Simulation summary

Formula; Case; Theory; Remark; C_Q (e²qQ/h) of ⁷¹Ga [MHz]
melt-quenched amorphous InGaZnO4 (quench rate 270 K/ps); "Ga atom (bonded to 4 O; 3.32 Å from the defect) at an O vacancy (charge +2; the missing O was bonded to 1 In, 1 Ga and 2 Zn; nearest metals Ga at 2.2 Å, In at 2.4 Å, Zn at 2.7 Å, Zn at 2.9 Å and Ga at 3.3 Å)"; LAK on r2SCAN geometries; "such values missed their lab check; a learned potential made the glass"; 10.7